Computed values

Na$_2$H$_4$ScO$_4$Cl [#129]; G0W0+BSE; binding energy E$_b$ of the lowest-energy direct exciton: 1.582 eV; lowest dipole-allowed exciton energy: 6.005 eV; refractive index at 589 nm including excitonic effects: 1.635
C$_{10}$H$_{18}$Br$_2$N$_4$S$_2$Sn [#2]; HSE06+BSE; binding energy E$_b$ of the lowest-energy direct exciton: 1.110 eV; lowest dipole-allowed exciton energy: 3.454 eV; refractive index at 589 nm including excitonic effects: 2.065
CsB3S5 [P1], +3% uniaxial strain along [100]; HSE06+BSE; binding energy E$_b$ of the lowest-energy direct exciton: 1.148 eV; lowest dipole-allowed exciton energy: 2.853 eV
SiH4 [C2/c]; G0W0+BSE; binding energy E$_b$ of the lowest-energy direct exciton: 1.594 eV; lowest dipole-allowed exciton energy: 8.256 eV; refractive index at 589 nm including excitonic effects: 1.623